Calculated properties

According to PET-MAD-S 1.6 (machine-learned potential), HfGa2F8 (C2/m) has a volume per atom of 13.9 Å³ per atom.
At the HSE06+D3 level, CH7N7O4 (Pc) (at 3 GPa) shows a theoretical smallest valence-to-conduction band gap at the same k-point of 3.429 eV.
At the DFT-PBEsol level, Sb3Te2S2 (C2/m) (remark: doubtful) shows a volume per atom of 27.9 Å³ per atom.
At the optPBE-vdW level, MgSn3PbSe5 (Cm) (ε_[001] = +0.5%, uniaxial) shows a volume per atom of 27.7 Å³ per atom.
At the DFT-PBEsol level, Co6Fe3Al2In (Immm) shows an electronic density of states near the Fermi level (within about 0.4 eV) of 0.496 states/eV per atom, an electron spin polarization in an energy window around EF of -10.87 % and a largest on-site spin moment of 2.784 Bohr magnetons.
According to DFT (LDA), In6AlSb7 (R3) has a heat of formation of -0.10 eV per atom.
At the TPSSh level, Au2CdGeS4 (Pmn2_1) shows a theoretical smallest valence-to-conduction band gap at the same k-point of 2.130 eV.
At the vdW-DF-cx level, Ta2CSeTe (P3m1) shows an electronic density of states near the Fermi level (within about 0.2 eV) of 0.194 states/eV per atom.